First-principles data

Q: What does DFT (PBEsol) give for TiO2 (rutile) ((110) film at -0.5% biaxial strain, space group Imma, the ideal rutile cell's axes a ≤ b) (remark: the same calculation in PBEsol on the r2SCAN+rVV10 structure missed its lab check; its symmetry isn't settled)?
A: The electronic dielectric constant along a is 7.25, the optical dielectric constant along the b axis is 7.25 and the optical dielectric constant along the c axis is 8.75.

Task: estimate the DFT-LDA result for Sr-doped ferroelectric ZrO2 (Pca21, 6.25% cation substitution, 3.12% of O sites vacant for charge compensation) with dopants filling adjacent (001) cation planes one after another (Zr30Sr2O62 simulation cell under stress-free conditions, homogeneous 180° switching with the roles of the ferroelectric and spacer layers reversed) (remark: the same calculation in r2SCAN+rVV10 missed its lab check; real films switch at far lower fields).
Answer: Ec,int from the path's maximum slope, forward direction 8.3 MV/cm and backward-switching intrinsic Ec, from the steepest gradient of the energy–polarization path 4.6 MV/cm

Task: estimate the DFT-LDA result for anatase-type TiO2 with Si occupying 1 of the Ti sites in 8 formula units ((001) film at -2% biaxial strain, space group P2, the ideal anatase cell's axes a ≤ b) (remark: not checked against measurements).
Answer: lattice constant a 3.627 Å, unit cell parameter b 3.627 Å, c lattice parameter 9.680 Å, cell volume per formula unit 31.82 Å3 and max. cell-angle deviation from 90° 0.9 deg

Task: estimate the r2SCAN+rVV10 result for the reaction Ga(CH3)2* → GaCH3* + CH3* (decomposition of an adsorbed fragment; the group's CH3 moves to a surface Si atom that is three or more bonds from its site, and its Ga atom bonds to a surface Si atom that is two bonds from its site) at the two atoms of one dimer (Si-Ga(CH3)2 and Si-CH3) on otherwise clean Si(001)-2×1 (2.36 nm² cell) (remark: this method missed its lab check on barriers; a state with two lone dangling bonds may have a lower, spin-polarized form).
Answer: activation energy Ea 0.22 eV and reverse activation barrier Ea(rev) 1.53 eV

Q: What does ωB97X-D3(BJ) give for gaseous GeH3(tBu) (name: (tert-butyl)germane)?
A: The ZPE is 3.959 eV.

Q: What does r2SCAN+rVV10 give for AlN(0001), with NH2 on three in four of the top Al atoms and NH3 on the rest, after replacing 3.0 NH2 per nm² by Br (1.00 nm² cell) (remark: a rebuilt layer, which a real surface needn't reach; the polar slab has an unscreened field)?
A: The no. of broken back bonds (whole cell) is 3.

Q: What does HSE06 hybrid DFT give for H_i defect in amorphous In-Ga-Zn oxide, cation ratio In:Ga:Zn = 3:2:1 (N = 174 atoms, sample 2, EF − E_CBM = 0, with respect to ½H2) (remark: a learned potential made the glass; not checked against measurements)?
A: The formation energy at the most stable site in charge state +1 is -1.10 eV and the minimum formation energy across sites in the -1 charge state, excluding non-hydride configurations at -1 is 0.67 eV.

Task: estimate the LAK on r2SCAN geometries result for an In atom (bonded to 6 O; 2.71 Å from the defect) at interstitial H (charge -1; as H on metal; nearest metals Ga at 1.8 Å, In at 2.0 Å, In at 2.7 Å, In at 3.0 Å and Ga at 3.0 Å) in amorphous oxide with a metal composition of In:Ga:Zn = 2:2:1 (remark: such values missed their lab check, which had only other elements; a learned potential made the glass; usually not the lowest form at this charge).
Answer: ¹¹⁵In nuclear quadrupole coupling constant (C_Q) 173 MHz